Relaxed structures from a DFT study of NH2 adsorbed on bare diamond(100), with symmetric dimers (2×1)

They can include metastable forms and reference structures, such as a clean host or a free molecule. Learned potentials proposed many of the starting structures, and made any amorphous part.

A slab (C128H18N, net moment 1 μB), relaxed in r2SCAN+rVV10 with the first 64 atoms held:
147
Lattice="10.0616 0 0 0 10.0616 0 0 0 24" pbc="T T F"
H 0.001 0.067 5
H 2.516 0.067 5
H 5.032 0.066 5
H 7.547 0.067 5
H 0.001 2.549 5.038
H 2.516 2.549 5.038
H 5.032 2.549 5.038
H 7.547 2.549 5.038
H 0 5.096 5.001
H 2.516 5.096 5.001
H 5.031 5.096 5.001
H 7.546 5.096 5.001
H 0 7.579 5.038
H 2.516 7.579 5.038
H 5.031 7.579 5.038
H 7.546 7.579 5.038
C 0.001 0.481 6.013
C 2.516 0.481 6.013
C 5.032 0.481 6.013
C 7.547 0.481 6.013
C 0.001 2.103 6.038
C 2.516 2.103 6.038
C 5.032 2.103 6.038
C 7.547 2.103 6.038
C 0.001 5.511 6.014
C 2.516 5.511 6.014
C 5.031 5.511 6.014
C 7.547 5.511 6.014
C 0 7.133 6.038
C 2.516 7.133 6.038
C 5.031 7.133 6.038
C 7.547 7.133 6.038
C 1.258 0.115 6.818
C 3.774 0.115 6.818
C 6.289 0.115 6.818
C 8.805 0.115 6.818
C 1.258 5.146 6.818
C 3.774 5.146 6.818
C 6.289 5.146 6.818
C 8.804 5.146 6.818
C 1.258 2.451 6.853
C 3.774 2.451 6.853
C 6.289 2.451 6.853
C 8.805 2.451 6.853
C 1.258 7.481 6.852
C 3.774 7.481 6.853
C 6.289 7.481 6.853
C 8.804 7.481 6.853
C 1.258 3.819 7.641
C 3.774 3.819 7.641
C 6.289 3.819 7.641
C 8.804 3.819 7.641
C 1.258 8.85 7.641
C 3.774 8.85 7.641
C 6.289 8.85 7.641
C 8.804 8.85 7.641
C 1.258 1.255 7.83
C 3.774 1.255 7.829
C 6.289 1.255 7.83
C 8.805 1.255 7.829
C 1.258 6.286 7.829
C 3.774 6.286 7.83
C 6.289 6.286 7.83
C 8.804 6.286 7.83
C 0.001 3.82 8.565
C 2.516 3.82 8.565
C 5.031 3.82 8.565
C 7.547 3.82 8.564
C 5.034 8.85 8.57
C 10.059 8.85 8.57
C 2.516 8.851 8.564
C 7.547 8.851 8.565
C 0.001 1.258 8.68
C 2.516 1.258 8.681
C 5.031 1.258 8.68
C 7.547 1.259 8.679
C 2.516 6.288 8.68
C 5.034 6.289 8.684
C 7.547 6.289 8.68
C 10.06 6.289 8.684
C 0.001 2.564 9.439
C 2.516 2.564 9.44
C 5.031 2.564 9.439
C 7.547 2.564 9.439
C 2.516 7.595 9.437
C 7.547 7.596 9.44
C 5.039 7.593 9.452
C 10.054 7.593 9.452
C 0 0.015 9.596
C 2.516 0.013 9.597
C 5.032 0.015 9.596
C 7.547 0.016 9.594
C 0 5.043 9.596
C 2.516 5.045 9.598
C 5.032 5.043 9.596
C 7.547 5.042 9.593
C 1.258 2.566 10.277
C 3.774 2.566 10.277
C 6.289 2.566 10.277
C 8.805 2.566 10.277
C 1.259 7.595 10.276
C 3.773 7.595 10.276
C 6.312 7.59 10.297
C 8.781 7.59 10.296
C 1.258 0.014 10.538
C 3.774 0.014 10.538
C 6.288 0.018 10.532
C 8.805 0.018 10.532
C 1.257 5.044 10.538
C 3.774 5.044 10.538
C 6.29 5.044 10.533
C 8.803 5.044 10.533
C 1.258 1.374 11.325
C 3.774 1.374 11.325
C 6.289 1.376 11.322
C 8.804 1.376 11.322
C 6.291 3.712 11.349
C 8.803 3.712 11.349
C 1.257 6.406 11.323
C 3.775 6.406 11.323
C 6.305 6.406 11.313
C 8.789 6.406 11.313
C 1.257 8.74 11.347
C 3.775 8.74 11.347
C 1.258 3.711 11.35
C 3.774 3.711 11.35
C 6.305 8.756 11.353
C 8.788 8.756 11.353
C 0 1.838 12.012
C 2.516 1.84 12.012
C 5.032 1.838 12.012
C 7.547 1.835 12.016
C 2.516 3.234 12.028
C 5.033 3.235 12.028
C 7.547 3.229 12.02
C 10.061 3.235 12.028
C 2.516 6.869 12.014
C 5.04 6.874 12.002
C 10.054 6.874 12.002
C 2.516 8.263 12.031
C 5.038 8.257 12.01
C 10.055 8.257 12.01
C 7.547 8.353 12.074
C 7.547 6.753 12.152
N 7.547 6.079 13.421
H 6.724 6.327 13.959
H 8.369 6.328 13.96
